DFT results

r2SCAN meta-GGA predicts that orthorhombic zinc tantalate (space group Imm2) has an upper-bound estimate of the polarization reversal barrier Eb of 399 meV per atom, a polar double-well depth (upper bound) of 45.5 meV per atom and an energy of the nonpolar reference structure relative to the polar phase of 45.5 meV per atom.